{"compound": "AgTaW2", "space_group": "Cmm2, #35", "method": "PBE", "ΔE_f [eV atom⁻¹]": 0.2}
{"compound": "CaTiFe4", "space_group": "F-43m, #216", "method": "rev-vdW-DF2", "remark": "doubtful: it includes the strain energy of another functional's geometry", "ΔE_f [eV atom⁻¹]": 0.0}
{"compound": "Mg2Zn2SiGeO8", "space_group": "Imm2", "method": "PBEsol", "ΔE_f [eV atom⁻¹]": -2.2}
{"compound": "Ta3NbP4", "space_group": "Pmmm, #47", "method": "LDA", "remark": "doubtful: it includes the strain energy of another functional's geometry", "ΔE_f [eV atom⁻¹]": -0.6}
{"compound": "SnGe", "space_group": "Imm2", "method": "optB88-vdW", "ΔE_f [eV atom⁻¹]": 0.0}
{"compound": "In5P2As3", "space_group": "Imm2, #44", "method": "rSCAN", "remark": "doubtful: it includes the strain energy of another functional's geometry", "ΔE_f [eV atom⁻¹]": -0.4}
{"compound": "CaV4O8", "space_group": "R-3m, #166", "method": "vdW-DF", "remark": "doubtful: it includes the strain energy of another functional's geometry", "ΔE_f [eV atom⁻¹]": -2.6}
{"compound": "GaAl5N6", "space_group": "P31m", "method": "PBE", "ΔE_f [eV atom⁻¹]": -1.3}
{"compound": "InGa3O6", "space_group": "Cm", "method": "PBEsol", "remark": "doubtful: it includes the strain energy of another functional's geometry", "ΔE_f [eV atom⁻¹]": -1.7}
{"compound": "LaFe9P5", "space_group": "P63/mmc, #194", "method": "PBE", "ΔE_f [eV atom⁻¹]": -0.6}
{"compound": "ScCu2GaO4", "space_group": "P-3m1, #164", "method": "r2SCAN", "ΔE_f [eV atom⁻¹]": -2.0}
{"compound": "Hg3Zn5S8", "space_group": "Pm, #6", "method": "PET-OMAD-S (machine-learned potential)", "ΔE_f [eV atom⁻¹]": -0.6}
{"compound": "Pb2SiN4", "space_group": "Pm, #6", "method": "PBEsol", "ΔE_f [eV atom⁻¹]": 0.5}
{"compound": "TiRhAl2", "space_group": "Pmc21, #26", "method": "PBEsol", "ΔE_f [eV atom⁻¹]": -0.6}
{"compound": "AuIn8Sb", "space_group": "C222, #21", "method": "PBE", "ΔE_f [eV atom⁻¹]": 0.0}
{"compound": "Gd2Ni3GeSi", "space_group": "P21/c, #14", "method": "PBE+U", "ΔE_f [eV atom⁻¹]": -0.6}